r2SCAN+rVV10 run on Ba2TeI2 (P-3m1) finished: a-axis lattice thermal conductivity at 300 K (r2SCAN, phonon BTE) = 1.11 W m-1 K-1, r2SCAN lattice thermal conductivity κL in the b direction at 300 K from the phonon Boltzmann equation = 1.11 W m-1 K-1, lattice contribution to the c-axis thermal conductivity at 300 K from Boltzmann transport theory at the r2SCAN level = 0.67 W m-1 K-1, phonon mean free path at which the normalized cumulative κL reaches 0.5 (BTE with r2SCAN, T = 300 K) = 11.8 nm, isotropic average of the lattice thermal conductivity tensor at 300 K without isotopic disorder (phonon Boltzmann equation, r2SCAN meta-GGA) = 0.96 W m-1 K-1, Γ_4ph/Γ_total of heat-carrying phonons at 300 K (r2SCAN, BTE) = 11.8 %
DFT-r2SCAN run on ilmenite-type zinc metastannate finished: a-axis lattice thermal conductivity at 300 K (r2SCAN, phonon BTE) = 7.54 W m-1 K-1, r2SCAN lattice thermal conductivity κL in the b direction at 300 K from the phonon Boltzmann equation = 7.54 W m-1 K-1, lattice contribution to the c-axis thermal conductivity at 300 K from Boltzmann transport theory at the r2SCAN level = 5.62 W m-1 K-1, phonon mean free path at which the normalized cumulative κL reaches 0.5 (BTE with r2SCAN, T = 300 K) = 43.2 nm, isotropic average of the lattice thermal conductivity tensor at 300 K without isotopic disorder (phonon Boltzmann equation, r2SCAN meta-GGA) = 6.98 W m-1 K-1, Γ_4ph/Γ_total of heat-carrying phonons at 300 K (r2SCAN, BTE) = 12.9 %
DFT-r2SCAN run on ZnCu2GeTeS3 (Cm) finished: a-axis lattice thermal conductivity at 300 K (r2SCAN, phonon BTE) = 7.34 W m-1 K-1, r2SCAN lattice thermal conductivity κL in the b direction at 300 K from the phonon Boltzmann equation = 5.88 W m-1 K-1, lattice contribution to the c-axis thermal conductivity at 300 K from Boltzmann transport theory at the r2SCAN level = 6.63 W m-1 K-1, phonon mean free path at which the normalized cumulative κL reaches 0.5 (BTE with r2SCAN, T = 300 K) = 133.6 nm, isotropic average of the lattice thermal conductivity tensor at 300 K without isotopic disorder (phonon Boltzmann equation, r2SCAN meta-GGA) = 6.62 W m-1 K-1, Γ_4ph/Γ_total of heat-carrying phonons (r2SCAN, 300 K) = 12.5 %
DFT-r2SCAN run on zinc-blende BeS (F-43m) finished: a-axis lattice thermal conductivity at 300 K (r2SCAN, phonon BTE) = 149.96 W m-1 K-1, r2SCAN lattice thermal conductivity κL in the b direction at 300 K from the phonon Boltzmann equation = 149.96 W m-1 K-1, lattice contribution to the c-axis thermal conductivity at 300 K from Boltzmann transport theory at the r2SCAN level = 149.96 W m-1 K-1, phonon mean free path at which the normalized cumulative κL reaches 0.5 (BTE with r2SCAN, T = 300 K) = 153.5 nm, isotropic average of the lattice thermal conductivity tensor at 300 K without isotopic disorder (phonon Boltzmann equation, r2SCAN meta-GGA) = 162.59 W m-1 K-1, Γ_4ph/Γ_total of heat-carrying phonons at 300 K (r2SCAN, BTE) = 5.2 %
DFT-r2SCAN run on barium zinc oxysulfide (Cmcm) finished: a-axis lattice thermal conductivity at 300 K (r2SCAN, phonon BTE) = 3.33 W m-1 K-1, r2SCAN lattice thermal conductivity κL in the b direction at 300 K from the phonon Boltzmann equation = 2.56 W m-1 K-1, lattice contribution to the c-axis thermal conductivity at 300 K from Boltzmann transport theory at the r2SCAN level = 4.09 W m-1 K-1, phonon mean free path at which the normalized cumulative κL reaches 0.5 (BTE with r2SCAN, T = 300 K) = 26.2 nm, isotropic average of the lattice thermal conductivity tensor at 300 K without isotopic disorder (phonon Boltzmann equation, r2SCAN meta-GGA) = 3.35 W m-1 K-1, Γ_4ph/Γ_total of heat-carrying phonons at 300 K (r2SCAN, BTE) = 9.4 %
r2SCAN+rVV10 run on SnMgK2Te4 (I-42m) finished: a-axis lattice thermal conductivity at 300 K (r2SCAN, phonon BTE) = 0.90 W m-1 K-1, r2SCAN lattice thermal conductivity κL in the b direction at 300 K from the phonon Boltzmann equation = 0.90 W m-1 K-1, lattice contribution to the c-axis thermal conductivity at 300 K from Boltzmann transport theory at the r2SCAN level = 2.00 W m-1 K-1, phonon mean free path at which the normalized cumulative κL reaches 0.5 (BTE with r2SCAN, T = 300 K) = 20.7 nm, isotropic average of the lattice thermal conductivity tensor at 300 K without isotopic disorder (phonon Boltzmann equation, r2SCAN meta-GGA) = 1.30 W m-1 K-1, Γ_4ph/Γ_total of heat-carrying phonons at 300 K (r2SCAN, BTE) = 10.8 %
r2SCAN+rVV10 run on Ga2GeS (I-42d) finished: a-axis lattice thermal conductivity at 300 K (r2SCAN, phonon BTE) = 10.92 W m-1 K-1, r2SCAN lattice thermal conductivity κL in the b direction at 300 K from the phonon Boltzmann equation = 10.92 W m-1 K-1, lattice contribution to the c-axis thermal conductivity at 300 K from Boltzmann transport theory at the r2SCAN level = 10.80 W m-1 K-1, phonon mean free path at which the normalized cumulative κL reaches 0.5 (BTE with r2SCAN, T = 300 K) = 121.1 nm, isotropic average of the lattice thermal conductivity tensor at 300 K without isotopic disorder (phonon Boltzmann equation, r2SCAN meta-GGA) = 11.12 W m-1 K-1, Γ_4ph/Γ_total of heat-carrying phonons at 300 K (r2SCAN, BTE) = 8.4 %
r2SCAN+rVV10 run on Cd2GeSe4 (I-42m) finished: a-axis lattice thermal conductivity at 300 K (r2SCAN, phonon BTE) = 2.35 W m-1 K-1, r2SCAN lattice thermal conductivity κL in the b direction at 300 K from the phonon Boltzmann equation = 2.35 W m-1 K-1, lattice contribution to the c-axis thermal conductivity at 300 K from Boltzmann transport theory at the r2SCAN level = 3.55 W m-1 K-1, phonon mean free path at which the normalized cumulative κL reaches 0.5 (BTE with r2SCAN, T = 300 K) = 68.1 nm, isotropic average of the lattice thermal conductivity tensor at 300 K without isotopic disorder (phonon Boltzmann equation, r2SCAN meta-GGA) = 2.78 W m-1 K-1, Γ_4ph/Γ_total of heat-carrying phonons at 300 K (r2SCAN, BTE) = 15.9 %
DFT-r2SCAN run on Ba2AgCoN2 (Pmmm) (remark: without scattering by electrons or spins) finished: a-axis lattice thermal conductivity at 300 K (r2SCAN, phonon BTE) = 13.38 W m-1 K-1, r2SCAN lattice thermal conductivity κL in the b direction at 300 K from the phonon Boltzmann equation = 4.69 W m-1 K-1, lattice contribution to the c-axis thermal conductivity at 300 K from Boltzmann transport theory at the r2SCAN level = 2.13 W m-1 K-1, isotropic average of the lattice thermal conductivity tensor at 300 K without isotopic disorder (phonon Boltzmann equation, r2SCAN meta-GGA) = 6.75 W m-1 K-1, max. principal κL (300 K, BTE, r2SCAN) = 13.38 W m-1 K-1
DFT-r2SCAN run on WMg3N4 (Pmn21) finished: a-axis lattice thermal conductivity at 300 K (r2SCAN, phonon BTE) = 38.73 W m-1 K-1, r2SCAN lattice thermal conductivity κL in the b direction at 300 K from the phonon Boltzmann equation = 31.68 W m-1 K-1, lattice contribution to the c-axis thermal conductivity at 300 K from Boltzmann transport theory at the r2SCAN level = 41.81 W m-1 K-1, phonon mean free path at which the normalized cumulative κL reaches 0.5 (BTE with r2SCAN, T = 300 K) = 207.2 nm, isotropic average of the lattice thermal conductivity tensor at 300 K without isotopic disorder (phonon Boltzmann equation, r2SCAN meta-GGA) = 38.80 W m-1 K-1, Γ_4ph/Γ_total of heat-carrying phonons at 300 K (r2SCAN, BTE) = 2.2 %
r2SCAN+rVV10 run on In2BaSb4 (Pnma) finished: a-axis lattice thermal conductivity at 300 K (r2SCAN, phonon BTE) = 0.86 W m-1 K-1, r2SCAN lattice thermal conductivity κL in the b direction at 300 K from the phonon Boltzmann equation = 1.60 W m-1 K-1, lattice contribution to the c-axis thermal conductivity at 300 K from Boltzmann transport theory at the r2SCAN level = 0.62 W m-1 K-1, phonon mean free path at which the normalized cumulative κL reaches 0.5 (BTE with r2SCAN, T = 300 K) = 24.9 nm, isotropic average of the lattice thermal conductivity tensor at 300 K without isotopic disorder (phonon Boltzmann equation, r2SCAN meta-GGA) = 1.03 W m-1 K-1, Γ_4ph/Γ_total of heat-carrying phonons at 300 K (r2SCAN, BTE) = 9.0 %; vs experiment: thermal conductivity 1.7 W/(m K) (polycrystal, 298 K, ingot sample, total, approximate), thermal conductivity 1.7 W/(m K) (298 K, total, ingot sample, p-type)
DFT-r2SCAN run on AlLu3O6 (R-3) finished: a-axis lattice thermal conductivity at 300 K (r2SCAN, phonon BTE) = 11.95 W m-1 K-1, r2SCAN lattice thermal conductivity κL in the b direction at 300 K from the phonon Boltzmann equation = 11.95 W m-1 K-1, lattice contribution to the c-axis thermal conductivity at 300 K from Boltzmann transport theory at the r2SCAN level = 10.60 W m-1 K-1, phonon mean free path at which the normalized cumulative κL reaches 0.5 (BTE with r2SCAN, T = 300 K) = 127.1 nm, isotropic average of the lattice thermal conductivity tensor at 300 K without isotopic disorder (phonon Boltzmann equation, r2SCAN meta-GGA) = 11.50 W m-1 K-1, Γ_4ph/Γ_total of heat-carrying phonons at 300 K (r2SCAN, BTE) = 2.0 %